Calculated properties

When one N adatom on a bare (010)-oriented NiSi surface (Pnma cell with its shortest axis along b) is calculated with RPBE (remark: the same calculation in r2SCAN+rVV10 missed its lab check on barriers; probably depends on the cell's size; the thin slab distorts; the surface is metastable, as it has a lower form), the E_d (hopping, easiest direction) is 1.591 eV and the hopping barrier in the direction with the second-lowest diffusion barrier is 1.787 eV.
We ran rev-vdW-DF2 on the reaction Rh(cod)(Cp)* + O* → Rh(cod)* + cyclo[CH(O)CHCHCHCH]* on Rh(211) precovered with 7.9 O per nm² (1.78 nm² cell, cod: 1,5-cyclooctadiene) (remark: this method missed its lab check on clean surfaces' barriers; the surface itself rearranges; the layer rearranges into a higher form than its reference, and a lower one may exist; an adsorbate's ring lies on the surface, and has nearly left its metal; the barrier may be too high, as the path starts above the reactants' lowest state; the barrier may be too low, as DFT didn't follow the whole path; DFT didn't follow the whole path) and found that its ΔE‡ from the separately adsorbed reactants is 1.69 eV.
When Pd incorporated on the N sublattice in cubic ZrN [Fm-3m] is calculated with DFT (r2SCAN), the Bader charge on Pd is -1.61 e, the atomic magnetic moment of palladium is 0 Bohr magnetons, the trace of the relaxation volume tensor is 15.3 Å3 and the minimum Pd-Zr distance is 2.50 Å.
When Ar at an interstitial site in trigonal Al3Ni2 [P-3m1] (in equilibrium with argon at 1 bar, assuming no compound precipitates) is calculated with PBEsol on rescaled r2SCAN geometries (remark: not checked against measurements), the log₁₀ solubility of Ar (Ar/host atomic ratio) at 100 °C is -90.9, the log₁₀ solubility of Ar (Ar/host atomic ratio) at 400 °C is -53.3 and the log₁₀ solubility of Ar (Ar/host atomic ratio) at 800 °C is -35.9.
We ran r2SCAN on r2SCAN+rVV10 geometries on one N2 molecule in amorphous MgAl2O4 (at one cell's lowest site, centred 2.42 Å from the nearest atom of the undisturbed glass, closest contact N to Al 1.97 Å) (remark: not checked against measurements; a learned potential made the glass; the gas is partly an ion, which semilocal DFT favours) and found that its solution energy E_sol (gas-phase reference, negative = bound) is 2.19 eV.
We ran PBE0-D3(BJ)//ωB97X-D3(BJ) on the gas-phase protolysis Mo((CH3)3CN)2Cl2 + HCOOH → Mo((CH3)3CN)2(HCOO)Cl + HCl (remark: the same calculation in ωB97M-V missed its lab check on activation energies; the saddle lies below the separated products; a lower saddle may exist) and found that its enthalpic barrier at 298 K from infinitely separated reactants along the singlet reaction path is 20.6 kJ/mol.
We ran transition-state theory on r2SCAN+rVV10 with PBEsol's prefactor on one adsorbed F atom on an Ru(10-10) substrate (remark: this method missed its lab check on barriers; the slab's magnetism may be an artefact) and found that its hop frequency per pathway in the easiest direction at 25 °C is 1.4e+10 s⁻¹, its hop frequency per pathway in the easiest direction at 100 °C is 4.6e+10 s⁻¹ and its hop frequency per pathway in the easiest direction at 250 °C is 1.9e+11 s⁻¹.
When a single W adatom on Cu(100) with a quarter monolayer of O is calculated with r2SCAN+rVV10 (remark: not checked against measurements; a lower site may have been missed; the adatom is metastable, as it's lower once it enters or rearranges the surface; it may sink or react before it hops; the added element's arrangement is assumed), the E_d (hopping, easiest direction) is 0.407 eV.
When Re incorporated on the Be sublattice in wurtzite BeO [P63mc] is calculated with hybrid DFT (HSE06), the r_min(Re–O), charge state q = +4 is 1.71 Å, the off-center displacement of Re (charge state +4) is 0.34 Å, the r_min(Re–O), charge state q = +3 is 1.82 Å, the off-center displacement of Re (charge state +3) is 0.28 Å, the r_min(Re–O), charge state q = +2 is 1.83 Å and the off-center displacement of Re (charge state +2) is 0.32 Å.
When a knocked-on silicon atom in cubic ordered Si0.5Ge0.5 [F-43m] (struck atom bonded to 4 Ge, 29.7 eV transferred, single event, 144 atoms per cell, 0 K, initial momentum along [-1 0.15 0.55], 46° off the direction to a bonded atom, Ge lying 4.5 Å downrange at a lateral offset of 1.1 Å) is calculated with RPBE on r2SCAN geometries (remark: not checked against measurements), the excess energy of the relaxed damaged cell over the undamaged cell is 2.59 eV.
When the SiHCl3* → SiHCl2* + Cl* step on Si-terminated CoSi2(111) at a CH2CHCH2 precoverage of 6.3 nm⁻² (slab area 1.12 × 10⁻¹⁴ cm² per cell) is calculated with harmonic transition-state theory on RPBE//rev-vdW-DF2 (remark: the surface itself rearranges; the search may have missed a lower arrangement of the layer; the barrier may be too low, as DFT didn't follow the whole path), the log10 of the reactive sticking coefficient at 300 °C, neglecting site blocking by the layer is -45.0.
We ran PBEsol ΔSCF on r2SCAN+rVV10 geometries on a surface O atom (bonded to H and 2 La; accepting an H bond from O; 0.2 Å above the adsorbate-free surface's top heavy atom) beside the adsorbed product of the step O-Ta(NMe2)4* + H2O → O-Ta(NMe2)3(OH)* + HNMe2 (earlier: Ta(NMe2)5 binds at O-H and loses NMe2 as HNMe2) on hydroxylated hexagonal La2O3(0001), with 10.0 OH per nm² (coverage 0.83 per nm²) (remark: its lab check passed, but had no case like this; one of several forms of this termination; the surface is metastable, as it has a lower form; the product may have lower forms; a little less sure, as it converged slowly) and found that its O 1s binding energy (referenced to the vacuum level of the adsorbate-free surface, calibrated to one measured line) is 534.48 eV.
When the gas-phase protolysis SiBr4 + (CH3)3CNH2 → SiBr3NHC(CH3)3 + HBr is calculated with ωB97M-V//ωB97X-D3(BJ), the ΔH of reaction at 298 K is 0.8 kJ/mol, the Gibbs free energy of reaction at 100 °C and 1 bar is 6.1 kJ/mol, the Gibbs free energy of reaction at 200 °C and 1 bar is 8.0 kJ/mol, the Gibbs free energy of reaction at 300 °C and 1 bar is 9.8 kJ/mol and the Gibbs free energy of reaction at 400 °C and 1 bar is 11.6 kJ/mol.
When the gas-phase addition WO2Cl2 + SiH3N(CH3)2 → WO(N(CH3)2)(SiH3O)Cl2 is calculated with transition-state theory with Eckart tunneling on ωB97M-V//ωB97X-D3(BJ) (remark: not checked against measurements; overstated, as the saddle lies below the reactants; may be far slower at low pressure), the log10 of the per-collision reaction probability at 100 °C in the high-pressure limit is -5.5, the log10 of the per-collision reaction probability at 200 °C in the high-pressure limit is -5.8, the log10 of the per-collision reaction probability at 300 °C in the high-pressure limit is -6.1 and the log10 of the per-collision reaction probability at 400 °C in the high-pressure limit is -6.2.
We ran HSE06+D3(BJ)//r2SCAN+rVV10 on a 6-atom Co cluster on the bare m-WO3(001) surface (most stable configuration found, no reaction with the surface) (remark: the same calculation in r2SCAN+rVV10 missed its lab check; may include a change of the surface itself; an atom lies within the surface; includes the cost of raising sunken adatoms to the surface; the program warned about an electronic state; the flat form isn't level) and found that its E_b/n relative to isolated adatoms (positive = attractive) is -0.97 eV.
We ran r2SCAN on r2SCAN+rVV10 geometries on reacted SiHCl3 (split into Cl2HSi (on Cu and O) and Cl (on Cu)) on clean (111) surface of Cu2O (adsorbed at an areal density of 0.81/nm²) (remark: another termination may be more stable; the surface is metastable, as it has a lower form; includes a rearrangement of the slab; other products may be lower) and found that its ΔVL on adsorption with respect to the adsorbate-free substrate is -0.05 eV.